## TlAg₂Li (I4/mmm)
SevenNet-l3i5 (machine-learned potential) results
volume: 19.1 Å³/atom

## Cd2SSe (R-3m)
DFT-r2SCAN results
volume: 21.7 Å³/atom